DFT results

Task: estimate the r2SCAN meta-GGA result for the (0001) face of corundum-type In₂O₃ (7.4 Å film).
Answer: theoretical bandgap 2.09 eV
In the lab, bulk In2O3 (corundum type, R-3c) shows a band gap of 3.0 eV (approximate).

Task: estimate the DFT (PBE) result for cubic Pt₃Al.
Answer: electronic density of states near the Fermi level (within about 0.4 eV) 0.610 states/eV per atom